ZnMgO₂ [P3m1] by GGA-PBEsol → theoretical density 4.260 g cm⁻³, average nearest-neighbor distance 1.973 Å, lattice constant a 3.267 Å, lattice parameter c 5.130 Å, smallest separation between any zinc atom and another atom 1.981 Å
Ga₆IrCa [P4/mmm] by r2SCAN meta-GGA → theoretical density 7.231 g cm⁻³, average nearest-neighbor distance 2.598 Å, lattice constant a 4.236 Å, lattice parameter c 8.329 Å, average of the 8 shortest interatomic distances from the Ir site 2.540 Å
NiMo₂Ti [R3̄m] by r2SCAN meta-GGA → theoretical density 8.397 g cm⁻³, average nearest-neighbor distance 2.663 Å, lattice constant a 2.718 Å, lattice parameter c 27.68 Å, average of the 12 shortest interatomic distances from the Ti site 2.828 Å
GeCrF₆ [R3̄] by GGA-PBEsol → theoretical density 3.672 g cm⁻³, average nearest-neighbor distance 1.869 Å, lattice constant a 5.282 Å, lattice parameter c 13.40 Å, average of the 6 shortest interatomic distances from the Cr site 2.022 Å